First-principles data

Task: estimate the hybrid DFT (HSE06) result for a neutral Ru-on-Si antisite defect (site 1 of 2) in RuCoNi2Si8 [No. 139] (calculated in a cell of 24 atoms).
Answer: D(E) averaged from about 0.4 eV below to about 0.4 eV above EF 0.214 states/eV per atom